Simulation summary

one Pt atom on free-standing monolayer 1H-NbS2 with two S vacancies, one in each face and as close as they can be, where it lands / rev-vdW-DF2 / Bader charge of Pt -0.77 e / Hirshfeld moment of Pt 0.00 μB / net spin moment 0 μB / shortest Pt-Nb distance 2.53 Å
single platinum atom on free-standing graphene with a divacancy whose 4 rim atoms alternate N, O, N, ..., where it lands / r²SCAN+rVV10 / Bader charge of Pt 0.41 e / shortest Pt-N distance 2.05 Å